In3Se4 (space group R-3m), Hf substituting for In (6-fold site), 1 in 12 by rVV10 → average DOS within approximately ±0.4 eV of the Fermi level 0.361 states/eV per atom
trigonal MnLiCs2H6 (space group #147), neutral H interstitial (H_i), 30-atom simulation cell, with respect to the elemental phases by r²SCAN → E_form 0.37 eV